{"formula": "formation of [Hf(C2H3O2)(OH)3(H2O)2] and H2O from [Hf(OH)4(H2O)2] and C2H4O2 in aqueous solution", "case": "ligand, in any protonation state: acetate", "xc": "ωB97M-V/C-PCM//B3LYP-D4 with no outer waters", "remark": "not checked against measurements, and ωB97M-V/SMD's mean absolute error on binding constants is 8.1 log units", "log K value for the reaction at 25 °C": 5.7}
{"formula": "the reaction Al(dmap)(CH3)* → Al(dmap)* + CH3* on Al-terminated θ-CuAl2(001)", "case": "dmap: 1-dimethylamino-2-propoxide", "xc": "harmonic transition-state theory on optB88-vdW//rev-vdW-DF2", "remark": "the same calculation in rev-vdW-DF2 missed its lab check on barriers", "log10 k_fwd (s⁻¹) at 200 °C": 6.1, "log10 k_fwd (s⁻¹) at 300 °C": 7.1, "log10 k_fwd (s⁻¹) at 400 °C": 7.9, "log10 of the reverse reaction rate per site in s⁻¹ at unit coverages and 300 °C": 9.2}
{"formula": "TaCl_ads + H_ads -> Ta_ads + HCl_ads on Al3Ta(110) (Al-terminated)", "xc": "harmonic transition-state theory on r2SCAN+rVV10//rev-vdW-DF2", "remark": "the same calculation in rev-vdW-DF2 missed its lab check on barriers; a lower minimum lies just before the saddle", "log10 k_fwd (s⁻¹ per site, unit coverages) at 200 °C": -11.9, "log10 k_fwd (s⁻¹ per site, unit coverages) at 300 °C": -7.5, "log10 k_fwd (s⁻¹ per site, unit coverages) at 400 °C": -4.4}
{"formula": "gaseous CF3CO", "case": "name: trifluoroacetyl radical", "xc": "binary-encounter-Bethe (BEB) theory on Hartree-Fock orbitals with an ωB97M-V threshold", "remark": "not checked against measurements", "total electron ionization cross section at 10 eV [Å²]": 2.3e-06, "total electron ionization cross section at 12 eV [Å²]": 0.0889, "total electron ionization cross section at 15 eV [Å²]": 0.218, "total electron ionization cross section at 20 eV [Å²]": 0.666, "total electron ionization cross section at 30 eV [Å²]": 2.54, "total electron ionization cross section at 50 eV [Å²]": 4.94}
{"formula": "polar orthorhombic Hf0.5Zr0.5O2 with Ti substituting for 18.8% of the cations", "case": "stress-free, one quasi-random Hf13Zr13Ti6O64 cell, uniform polarization reversal through the tetragonal structure", "xc": "r2SCAN", "remark": "not checked against measurements; the tetragonal structure is distorted", "ferroelectric switching energy barrier [meV per formula unit]": 42.3, "reaction energy of polarization switching, E_final − E_initial, without dopant rearrangement [meV per formula unit]": 0.0, "spontaneous polarization Ps (half the switched charge along c) [μC cm⁻²]": 44.3}
{"formula": "reaction IrCl2Br2(g) → IrClBr2(g) + Cl(g)", "xc": "B2GP-PLYP-D3(BJ)//ωB97X-D3(BJ)", "remark": "not checked against measurements; a ground state's spin is unsure", "bond dissociation energy at 0 K [eV]": 2.35}
{"formula": "gaseous AlMe3(SMe2)", "case": "name: (dimethyl sulfide)trimethylaluminium", "xc": "ωB97M-V without VV10//ωB97X-D3(BJ)", "remark": "not checked against measurements", "static isotropic electronic polarizability α_iso [Å^3]": 17.0}
{"formula": "diamond cubic silicon", "case": "substitutional rhodium (RhSi), charge 0, spin 1/2, about C3v symmetry", "xc": "DD-PBE0 on HSE06 geometries", "remark": "sensitive to the k-mesh", "combined contribution of all rhodium atoms to the net spin magnetisation [electrons]": 0.21, "combined contribution of all silicon atoms to the net spin magnetisation [electrons]": 0.79}
{"formula": "Re at a Σ = 11 (113)[1-10] symmetric tilt GB in body-centred cubic Mo", "case": "substituting for Mo 1.5 Å from the boundary plane, one solute atom per 0.99 nm²", "xc": "r2SCAN", "remark": "this method missed its lab check", "segregation energy relative to a substitutional site in bulk Mo (negative = favorable segregation) [eV]": -0.26}
{"formula": "anatase TiO2(001) hydroxylated to 4.7 terminal OH per nm²", "case": "etch step HF(g) → F (on 1 Ti) + H (on 1 O) (HF splitting its H-F bond, starting over Ti and O), 1.28 nm² cell", "xc": "rev-vdW-DF2//r2SCAN+rVV10", "remark": "not checked against measurements", "pre-reaction adsorption energy, negative for a bound state [eV]": -0.28, "E(product) − E(separated reactants) [eV]": -0.44}
{"formula": "single Al adatom on Al(111) with a 3:1 Al:Co mixed surface layer", "xc": "RPBE", "remark": "not checked against measurements; the adatom is partly embedded, or the surface buckles under it; probably depends on the cell's size; the clean slab's structure differs between functionals; the added element's arrangement is assumed", "surface migration energy by the hopping mechanism, second easiest direction [eV]": 1.360}
{"formula": "a stack of α-In2Se3 (fourfold side up), α-In2Se3 (fourfold side down) and α-In2Se3 (fourfold side down) (bottom to top) in AcBbA BcCaB CaAbC stacking", "case": "sites lettered from the bottom, anions in capitals", "xc": "LDA", "remark": "not checked against measurements; rough, as the gap is nearly or fully closed", "energy of the valence band top measured from the vacuum level above [eV]": -6.484, "CBM vs. vacuum (top surface) [eV]": -6.562}
{"formula": "an interstitial H2 molecule in amorphous In-Ga-Zn oxide (In:Ga:Zn = 1:3:2)", "case": "mean over sites beside voids, Fermi level at the conduction band minimum, against H2 gas", "xc": "DD-PBE0", "remark": "a learned potential made the glass; not checked against measurements", "formation energy of intact H2 in charge state 0 [eV]": 0.22}
{"formula": "aqueous conversion of [Zr(C2O4)(OH)3(H2O)]⁻ (distorted octahedral, singlet, ligand bound by 2 carboxyl O) to [Zr(C2O4)(OH)3(H2O)2]⁻ (pentagonal bipyramidal, singlet, ligand bound by 2 carboxyl O)", "case": "balanced by liquid water; ligand, in any protonation state: oxalate", "xc": "LC-ωPBE-D3(BJ)/SMD//B3LYP-D4 with no outer waters", "remark": "not checked against measurements", "standard Gibbs energy difference (products − reactants) at 25 °C [kJ mol⁻¹]": 30.4}
{"formula": "the reaction MoO2Br* → MoOBr* + O* on Mo/N-terminated β-Mo2N(001)", "xc": "rev-vdW-DF2", "remark": "this method missed its lab check", "activation energy from the adsorbed reactant [eV]": 1.04}
{"formula": "the gas-phase ion-pair formation e⁻ + MoCl2(OH) → MoCl(OH)⁺ + Cl⁻ + e⁻", "xc": "PBE0-D3(BJ)//ωB97X-D3(BJ)", "remark": "not checked against measurements", "0 K thermochemical threshold energy [eV]": 8.52}
{"formula": "Si-terminated fluorite-type CoSi2(100) with one Cl adatom per surface cell", "case": "113 Å² surface cell", "xc": "r2SCAN + Boltzmann transport", "remark": "this method missed its lab check on pure metals; the bare face reconstructs in this cell", "diffuse scattering fraction 1 - p (0 for specular scattering)": 0.665, "resistivity size-effect coefficient per surface, Δρ × t, thick-film limit [μΩ cm nm]": 10.90, "effective diffuse-scattering area per defect [Å²]": 3.8, "Δ(ρd) at 1 defect/nm², relative to the clean surface [μΩ cm nm]": 0.62}
{"formula": "pristine Au(111)", "case": "ordered monolayer of the thiol C11H24S (R-SH → RS* + ½ H2, R = undecyl), 3.92 molecules per nm², 2 per cell", "xc": "rev-vdW-DF2", "remark": "this kind of calculation missed its lab check; without the metal adatoms that real thiolates bind; such changes were mostly too negative; without the herringbone reconstruction", "work function shift relative to the uncoated surface [eV]": -1.42}
{"formula": "Si(001)–Si4O5N2 interface", "case": "N atom (bonded to 2 Si at 1.63 Å with an angle of 116°; 0.0 Å from the defect's centre; 3.8 Å into the amorphous Si4O5N2 from the interface) at an N dangling bond (backed by two Si) (charge -1; 3.8 Å into the amorphous Si4O5N2 from the interface) in a stack", "xc": "HSE06 ΔSCF", "remark": "atoms' shifts narrowly missed their lab check; one small model of the interface", "change in the same atom's N 1s binding energy on introducing the defect [eV]": -3.49}
{"formula": "diamond (carbon)", "case": "aluminum in an interstitial position (Al_i), charge +2, 1 unpaired electron", "xc": "r2SCAN", "distance between Al and its nearest C neighbour [Å]": 1.70, "radial force constant of the shortest Al–C pair [eV/Å²]": 31.9, "d(Al–C) for the 2nd closest C atom [Å]": 1.74, "k_stretch(Al–C) for the 2nd closest C atom to Al [eV/Å²]": 30.3, "3rd shortest Al–C interatomic distance [Å]": 1.79, "Al–C bond-stretching force constant k (3rd closest C atom) [eV/Å²]": 21.0}
{"formula": "fluorine substituting for oxygen in amorphous indium gallium zinc oxide (In:Ga:Zn = 3:1:1)", "case": "at an O site originally bonded to In at 2.03 Å, In at 2.06 Å, In at 2.09 Å", "xc": "HSE06 (relaxed in HSE06)", "remark": "a learned potential made the glass; not checked against measurements; one site in one model", "O vacancy filling energy relative to ½F2 (q = 0 empty, q = +1 filled, EF at the CBM, negative if exothermic) [eV]": -4.51, "O vacancy filling energy relative to ½F2 (q = +2 empty, q = +1 filled, EF at the CBM, negative if exothermic) [eV]": -4.36}
{"formula": "gas-phase dissociation WF5(OSiMe3) → WF4(OSiMe3) + F", "xc": "B2GP-PLYP-D3(BJ)//ωB97X-D3(BJ)", "remark": "not checked against measurements", "bond dissociation energy at 0 K [eV]": 5.05}
{"formula": "the gas-phase reaction SiMe(OMe)3 + HF → SiMeF(OMe)2 + MeOH", "xc": "PBE0-D3(BJ)", "remark": "not checked against measurements", "ΔrH(298 K) [kJ mol⁻¹]": -41.6, "reaction entropy at 298 K and 1 bar [J/(mol K)]": 22}
{"formula": "gas-phase reaction Ru(acac)3 → Ru(acac)2(CH3) + CH3C(O)CHCO", "case": "acac: acetylacetonate", "xc": "ωB97M(2)//PBE0-D3(BJ)", "remark": "not checked against measurements", "heat of reaction, ΔH, at 298 K [kJ mol⁻¹]": 244.5}
{"formula": "rutile TiO2/SiO2 (100) superlattice", "case": "3 and 1 cation planes in turn, stress-free, space group P2/m, the ideal rutile cell's axes, single domain at 0 K and fixed strain", "xc": "r2SCAN+rVV10 with PBEsol's Born charges and ε∞", "remark": "this method missed its lab check; undoped rutile TiO2 comes out much too soft", "k value normal to the layers between fields of ±1 MV/cm": 47.0, "polarization change ΔP⊥ under 1 MV/cm applied normal to the layers [μC cm⁻²]": 4.07, "stored energy density at an out-of-plane field of 1 MV/cm [J/cm³]": 2.03}
{"formula": "InGaZnO4 in the amorphous state", "case": "O atom (neighbours Ga at 1.89 Å (which has 5 O), In at 2.04 Å (4 O), In at 2.25 Å (6 O); 4.06 Å from the defect) at an O vacancy holding one H (charge 0; as H on metal; the missing O was bonded to 1 In and 3 Zn; nearest metals Zn at 1.7 Å, Zn at 1.9 Å, Zn at 2.6 Å, In at 2.7 Å and Ga at 3.2 Å)", "xc": "LAK on r2SCAN geometries", "remark": "not checked against measurements; a learned potential made the glass; this form is never the stable one in HSE06", "isotropic hyperfine interaction constant of the ¹⁷O nucleus [MHz]": -54.9, "smallest-magnitude ¹⁷O A-tensor principal component [MHz]": -32.4, "principal ¹⁷O HFCC (middle in magnitude) [MHz]": -33.6, "¹⁷O hyperfine coupling Azz (largest-magnitude principal value) [MHz]": -98.9}
{"formula": "a polycrystalline bcc W interconnect line with no liner", "case": "trench twice as deep as wide, 295 K, diffuse walls, grains as long as the conductor is wide", "xc": "r2SCAN + a Boltzmann-Landauer line model", "remark": "not checked against measurements; some of the line model's inputs missed their lab checks", "ρ_total at 8 nm trench width [μΩ·cm]": 32.1, "ρ_total at 10 nm trench width [μΩ·cm]": 26.6, "ρ_total at 15 nm trench width [μΩ·cm]": 19.4, "ρ_total at 20 nm trench width [μΩ·cm]": 15.7, "ρ_total at 50 nm trench width [μΩ·cm]": 9.17}
{"formula": "(3NH2 + NH3)/AlN(0001) with one adsorbate on each top-layer Al", "case": "F atom (in C4HF5; bonded to C; F-C 1.32 Å; one of 2 alike) of reacted hexafluorobutadiene (split into C4HF5 (with H from the slab, on N) and F (with no bond to the surface)), coverage 1.00 per nm²", "xc": "r2SCAN+rVV10", "remark": "the slab has an unscreened polarization field; other products may be lower", "height h above the top non-H atom of the adsorbate-free slab [Å]": 3.8}
{"formula": "orthorhombic titanium disilicide", "sg": "Fddd, no. 70", "case": "migration of the nickel interstitial, axes a < b < c", "xc": "RPBE on r2SCAN geometries", "remark": "not checked against measurements", "3D migration barrier [eV]": 1.74, "solution energy at the highest saddle point, relative to bulk Ni [eV]": 2.25}
{"formula": "gas-phase dissociative ionization e⁻ + n-C3F7OCH3 → CH3OCF2CFCF3 + F⁺ + 2 e⁻", "case": "parent molecule: heptafluoropropyl methyl ether", "xc": "ωB97M-V//ωB97X-D3(BJ)", "0 K thermochemical threshold energy [eV]": 22.44}
{"formula": "free-standing α-Al2O3(0001) slab (corundum, R-3c) with 8 cation layers", "case": "indexed on a 4.8 × 4.8 × 13.0 Å cell, at +2% biaxial strain, bare", "xc": "r2SCAN+rVV10", "remark": "not checked against measurements", "surface formation energy (mean of both faces, relative to the equally strained crystal) [J m⁻²]": 1.90, "energy relative to the bulk α (corundum, R-3c) phase without strain [meV per cation]": 332.4, "energy of the equally strained crystal that it was cut from relative to the bulk α (corundum, R-3c) phase without strain [meV per cation]": 31.6, "absolute vacuum-level difference between the two surfaces [eV]": 0.01}
{"formula": "adsorbed SiI3CH3 on Si-terminated TaSi2(10-12)", "xc": "detailed balance with unit sticking on optB88-vdW//rev-vdW-DF2", "remark": "the same calculation in rev-vdW-DF2 missed its lab check on binding energies", "lg(k_des/s⁻¹) at T = 200 °C": 10.2, "lg(k_des/s⁻¹) at T = 300 °C": 11.4, "lg(k_des/s⁻¹) at T = 400 °C": 12.1}